Ag2Cu3Al8 (Cmmm, no. 65), neutral aluminum vacancy (V_{Al}) (11-fold site), simulation box of 26 atoms by HISS -> density of states N(E) averaged over approximately E_F ± 0.4 eV 0.218 states/eV per atom
cubic Ti2C, barium at the titanium position (Ba_{Ti}), x_Ba = 12.5% by DFT-HSE06 -> density of states N(E) averaged over approximately E_F ± 0.4 eV 0.423 states/eV per atom
YbNi2Si2 (I4/mmm, no. 139), platinum at the nickel position (Pt_{Ni}), 1/10 substitution by DFT-r2SCAN (remark: doubtful: the average over energy may be far from the value at the Fermi level itself, and can even change the other way) -> density of states N(E) averaged over approximately E_F ± 0.4 eV 2.392 states/eV per atom
Ni2In3 (P-3m1, no. 164), zirconium at the indium position (Zr_{In}) (11-fold site), 1/27 substitution by DFT-HSE06 -> density of states N(E) averaged over approximately E_F ± 0.4 eV 0.273 states/eV per atom
Ti5GeSi2 (Ama2, no. 40), manganese at the titanium position (Mn_{Ti}) (site 4 of 5), 1/20 substitution by DFT-PBEsol -> density of states N(E) averaged over approximately E_F ± 0.4 eV 0.724 states/eV per atom, spin polarization near the Fermi level 3.11 %, total magnetic moment per cell 3.124 μ_B, maximum atom-resolved spin moment 2.704 μ_B
Ti3AgCu4 (Pmm2, no. 25), neutral silver vacancy (V_{Ag}), simulation box of 32 atoms by N12 -> density of states N(E) averaged over approximately E_F ± 0.4 eV 0.935 states/eV per atom
LaYAgCu (P4mm, no. 99), cadmium at the copper position (Cd_{Cu}), 1/8 substitution by vdW-DF2 -> density of states N(E) averaged over approximately E_F ± 0.4 eV 0.968 states/eV per atom
NbW2MoS8 (Imm2, no. 44), neutral sulfur vacancy (V_{S}) (site 2 of 4), simulation box of 24 atoms by GFN1-xTB (tight binding) -> density of states N(E) averaged over approximately E_F ± 0.4 eV 0.245 states/eV per atom